Computed values

[LC-ωPBE-D3(BJ)/SMD//B3LYP-D4] Hf–O bond cleavage by H3PO4 in the hafnium silicate cluster model HfF3-OSi(OH)3 in aqueous solution, 3 additional explicit waters, etchant concentration 1 mol/L, via initial coordination of the entering group to the metal (remark: this method missed its lab check; the change with temperature is unreliable; rough, as its top isn't a saddle; the metal has fewer neighbors than in many solids, so may react far more easily than its film; the metal may hold too few waters; ωB97M-V's barriers on metals are below measured ones; forms with a further bridge, which can be much lower, were left out): log₁₀(k_TST/s⁻¹) per bond (80 °C, [etchant] = 1 M) = 3.5, log₁₀(k_TST/s⁻¹) per bond (160 °C, [etchant] = 1 M) = 5.2
[r2SCAN+rVV10] Si0.5Ge0.5(100) (2×1) reconstruction with one Cl on each atom of the dimers, etch step (*Ge)(*Si)SiCl2 → the surface without it + SiCl2(g) (SiCl2 leaving; once the site has reacted with 1 Cl2), surface unit cell of 1.22 nm² (remark: not checked against measurements; includes the strain of a crowded layer; one random arrangement of the alloy): ΔE_rxn (to adsorbed products) = 1.66 eV
[r2SCAN + a Boltzmann size-effect model] Cu2 La1 (space group P6/mmm), (10-11) single crystal, transport along [-12-10], fully diffuse surface scattering (p = 0) (remark: not checked against measurements; its bulk resistivity comes from a calculation that missed its lab check): ρ(295 K) of a square wire, w = h = 5 nm = 31.6 μΩ cm, ρ(295 K) of a square wire, w = h = 10 nm = 24.1 μΩ cm, ρ(295 K) of a square wire, w = h = 20 nm = 20.2 μΩ cm
[transition-state theory on optB88-vdW//r2SCAN+rVV10] bare Cu(111), reaction [C6H5S]* + Ru(EtCp)2 → EtCp* + [C6H5S]Ru(EtCp) (Ru(EtCp)2 = bis(ethylcyclopentadienyl)ruthenium) at a full inhibitor layer of benzenethiol (bound by PhSH → C6H5S* + ½ H2; 5.4 per nm²), less one molecule per cell,, 1.48 nm² cell, gas at 10 Pa (remark: not checked against measurements; a higher saddle may lie on the way; an inhibitor lifts off the surface, over an unknown barrier; from a constrained structure, not a true saddle; the separated products may be too high; with estimated vibrations): log10 of the net rate per site in s⁻¹ at 150 °C, ignoring competing reactions = -29.0, log10 of the net rate per site in s⁻¹ at 250 °C, ignoring competing reactions = -23.6, log10 of the net rate per site in s⁻¹ at 350 °C, ignoring competing reactions = -19.9